Simulation summary

At the DFT (r2SCAN) level, the (120) surface of SrMnO2 (space group Pna21) (remark: perhaps lowered by a distortion) shows a γ_surf of 0.73 J m⁻².
At the DFT (r2SCAN) level, a monoclinic OsMn4Tc3(001) slab (space group Pm) shows a γ_surf of 2.16 J m⁻².
According to r2SCAN+rVV10, an orthorhombic NiS2(201) slab (space group Pnnm) has a γ_surf of 0.87 J m⁻².
According to r2SCAN+rVV10, a tetragonal Ba2As(103) slab (space group I4/mmm) has a γ_surf of 0.51 J m⁻².
At the r2SCAN+rVV10 level, an orthorhombic AgMn3AsTe2(105) slab (space group Imm2) (remark: may be polar) shows a γ_surf of 0.56 J m⁻².
According to DFT (r2SCAN), an orthorhombic Cr2CdSeS3(121) slab (space group Imm2) (remark: may be polar) has a γ_surf of 0.80 J m⁻².
According to DFT (r2SCAN), a rhombohedral ZnV3N(02-21) slab (space group R-3m) has a γ_surf of 2.33 J m⁻².
According to r2SCAN+rVV10, the (321) surface of V3Tc4Mn (space group Im-3m) has a γ_surf of 3.54 J m⁻².
According to DFT (r2SCAN), a tetragonal BeNb4Si(310) slab (space group P4/mcc) has a γ_surf of 2.84 J m⁻².
At the r2SCAN+rVV10 level, an orthorhombic Co3Mo2ScGe3(132) slab (space group Imm2) (no spin) (remark: may be polar) shows a γ_surf of 2.69 J m⁻².
At the DFT (r2SCAN) level, a hexagonal PdCoSi(11-21) slab (space group P-62m) shows a γ_surf of 1.57 J m⁻².
At the DFT (r2SCAN) level, a tetragonal GeS2(001) slab (space group P4_2/nmc) shows a γ_surf of 0.04 J m⁻².
According to DFT (r2SCAN), an orthorhombic Fe10Mo2Dy(110) slab (space group Immm) has a γ_surf of 2.38 J m⁻².
According to r2SCAN+U, a monoclinic Ga4FeNaO8(001) slab (space group P2/m) has a γ_surf of 1.04 J m⁻².
At the DFT (r2SCAN) level, a tetragonal Pt3Fe5(100) slab (space group I4/mmm) shows a γ_surf of 2.15 J m⁻².
According to DFT (r2SCAN), a tetragonal InCr2Ti4Ge(110) slab (space group P-4m2) has a γ_surf of 1.86 J m⁻².
According to DFT (r2SCAN), a trigonal Al9MnSi2(01-12) slab (space group P-3m1) has a γ_surf of 0.99 J m⁻².
At the DFT (r2SCAN) level, a hexagonal Sc3SiB4(0001) slab (space group P-6m2) shows a γ_surf of 2.28 J m⁻².
According to r2SCAN+U, the (110) surface of NiFe2O4 (space group Imma) (remark: may be polar) has a γ_surf of 1.56 J m⁻².
According to DFT (r2SCAN), the (0001) surface of W3OsC2 (space group P-6m2) has a γ_surf of 3.09 J m⁻².
As measured, SiO2 (amorphous) has a mean surface energy of 0.259 J/m² (296 K, surface in air, HF solution calorimetry). At the r2SCAN+rVV10 level, a monoclinic SiO2(010) slab (space group C2/m) shows a γ_surf of 0.77 J m⁻².
According to DFT (r2SCAN), the (11-20) surface of Ni12Be5AlSi6 (space group P3) (no spin) has a γ_surf of 2.29 J m⁻².
According to DFT (r2SCAN), the (10-11) surface of Sc2Cr3S12 (space group P321) (remark: perhaps lowered by a distortion) has a γ_surf of 0.38 J m⁻².
At the DFT (r2SCAN) level, the (10-11) surface of Th2NiP2 (space group P63/mmc) (no spin) shows a γ_surf of 1.53 J m⁻².
According to DFT (r2SCAN), a hexagonal Sr3Ba2Si7(0001) slab (space group P-62m) has a γ_surf of 0.62 J m⁻².
According to DFT (r2SCAN), a cubic Ni2TiMg(311) slab (space group Fm-3m) (no spin) has a γ_surf of 1.90 J m⁻².
According to DFT (r2SCAN), a hexagonal SnPbMn6(0001) slab (space group P-6m2) has a γ_surf of 0.92 J m⁻².
According to DFT (r2SCAN), the (10-17) surface of Rh2O3 (space group R-3c) (remark: may be polar) has a γ_surf of 1.91 J m⁻².
According to r2SCAN+rVV10, an orthorhombic CoCs2Br4(010) slab (space group Pnma) has a γ_surf of 0.20 J m⁻².
At the r2SCAN+rVV10 level, a monoclinic H6B8O15(100) slab (space group Pc) shows a γ_surf of 0.47 J m⁻².
According to DFT (r2SCAN), the (0001) surface of Mg3InN3 (space group R3m) (remark: may be polar) has a γ_surf of 1.53 J m⁻².
At the DFT (r2SCAN) level, a tetragonal HgBaO2(101) slab (space group I4/mcm) shows a γ_surf of 0.51 J m⁻².